Calculated properties

Task: estimate the PBEsol result for Cd2MgO4Zn (#36).
Answer: cell volume per atom 13.9 Å^3/atom

Task: estimate the r2SCAN+rVV10 result for AsClInSc (#160) (P = 2 GPa) (remark: without LO-TO splitting).
Answer: maximum zone-center phonon frequency (no LO-TO splitting) 382 cm⁻¹

Task: estimate the GFN1-xTB (tight binding) result for ordered Sn0.25Si0.75 (#51) (+1.5% strain applied along the [010] axis).
Answer: strain energy per atom 1.520 meV per atom and σ (uniaxial, tension positive) 1.285 GPa

Q: What does SevenNet-l3i5 (machine-learned potential) give for Co2FeNi (#123)?
A: The stiffness matrix element C44 is 160.3 GPa, the ν_VRH is 0.380, the longitudinal wave velocity of the polycrystalline aggregate is 8.169 km/s, the polycrystalline shear wave velocity is 3.600 km/s and the elastic-constant Debye temperature TD is 555.4 K.

Task: estimate the PBE result for WMoP2I2 (P-6m2) (remark: doubtful: it includes the strain energy of another functional's geometry).
Answer: ΔHf 0.32 eV/atom

Q: What does PET-OMat-S+D3(BJ) (machine-learned potential) give for S5Sc2Zn2 (#164)?
A: The cell volume per atom is 18.5 Å^3/atom.

Q: What does PBEsol give for CGe7 (#215)?
A: The lowest Γ-point phonon frequency excluding acoustic modes (imaginary reported as negative) is 79.82 cm⁻¹.

Q: What does PBE0@PBE give for AlB3P4 (#44)?
A: The calculated E_gap is 1.29 eV.